the bond scission of adsorbed CH<sub>3</sub>NH<sub>2</sub> that gives CH<sub>3</sub>* and NH<sub>2</sub>* on the Al-terminated (110) surface of Al<sub>3</sub>Ta was studied in RPBE//rev-vdW-DF2 (remark: not checked against measurements), where its ΔE<sub>r</sub> (each adsorbed species calculated separately) equals -0.82 eV.
The etch step *WF3 + *F → WF4(g) (the W is an adatom, and takes F from the terrace) on W(110) with its terrace covered by 3.5 F per nm² (1.13 nm² cell) was studied in r2SCAN+rVV10 (remark: not checked against measurements; a structure isn't fully relaxed), where its energy of reaction with the products at infinite separation equals 5.25 eV and its reaction energy of the product desorption step equals 5.00 eV.
Within r2SCAN on r2SCAN+rVV10 geometries, the reaction Si-O + HF → Si-F + H-O of one molecule with one Si-O bond in Zn<sub>2</sub>SiO<sub>4</sub> (amorphous) (mean over 3 typical bonds) (remark: the same calculation in r2SCAN+rVV10 missed its lab check on reaction energies; a learned potential made the glass; the search is unsure in glasses with a metal; many such bonds gave no path; at some sites the attacked bond doesn't fully break) is found to have an energy change on reaction, starting from the free gas and the gas-free glass (negative when favoured) of -0.13 eV.
Within PBE0-D3(BJ) on r2SCAN+rVV10 geometries, the reaction Ge-O + H2 → Ge-H + H-O of one molecule with one Ge-O bond in GeO<sub>2</sub> (amorphous) (at one 1.77 Å bond picked for a low transition state, with the attacked Ge bonded to 4 O, and the leaving O to 2 Ge at an angle of 116° to the bond) (remark: the same calculation in r2SCAN+rVV10 missed its lab check on reaction energies; a learned potential made the glass; reducing the cations instead may be far more favourable) is found to have an energy change on reaction, starting from the free gas and the gas-free glass (negative when favoured) of -0.22 eV.